Simulation summary

At the LAK on r2SCAN geometries level, an H atom (neighbours Zn at 1.53 Å (which has 2 O); nearest O at 2.53 and 2.85 Å) at an O vacancy holding one H (charge 0; as H on metal; the missing O was bonded to 1 Ga and 2 Zn; nearest metals Zn at 1.8 Å, Ga at 1.9 Å, Zn at 2.0 Å, Zn at 2.7 Å and Zn at 3.3 Å) in amorphous InGaZnO4 (remark: a learned potential made the glass; it may ionize in a larger cell; this form is never the stable one in HSE06) shows a net s spin on the atom (in its PAW sphere) of 0.038 electrons.